Calculated properties

Formula & Space group & Theory & Remark & Formation energy referenced to the Cm phases of ScGa$_{3}$O$_{6}$ and ScAl$_{3}$O$_{6}$ [meV atom⁻¹] \\
\hline
Al$_{2}$GaO$_{6}$Sc & Cm, monoclinic & HSE03 & doubtful: it includes the strain energy of another functional's geometry & 14.68 \\